Simulation summary

hydroxylated α-Al2O3(0001), with 15.3 bridging OH per nm², gain peak (mostly the antisymmetric deformation of CH3 bonded to Al) in the infrared difference spectrum (after less before, reacting groups only, field normal to the surface, 20 cm-1 line width) of the step O-SiMe3* + AlMe3 → O-AlMe2* + SiMe4 (earlier: SiMe3(NMe2) binds at O-H and loses NMe2 as HNMe2), 1.4 nm² cell / r²SCAN+rVV10 (remark: not checked against measurements; the product may have lower forms) / increase in infrared intensity per cell (equivalent single line of the same height): 3.6 km/mol